We ran r2SCAN+U on MnGdGe2O7 (space group #67) and found that its computed minimum vertical gap between the valence and conduction bands is 2.27 eV.